First-principles data

Formula  Space group  Method  SOC-induced valence-band spin splitting [meV]  Spin-splitting parameter α of the valence band [eV Å]  Conduction-band spin splitting Δc [meV]  Conduction-band spin-splitting coefficient α [eV Å]
Na2TaNbN4  P2/m, No. 10  r2SCAN+SOC  0.00  0.00  0.00  0.00
Bi6SnTe10  R-3m, No. 166  r2SCAN+SOC  0.00  0.00  0.00  0.00
Zr(O2)(SO4)  Pnma, No. 62  r2SCAN+SOC  0.00  0.00  0.00  0.00
FrPaBr6  R-3m  r2SCAN+SOC  0.00  0.00  0.00  0.00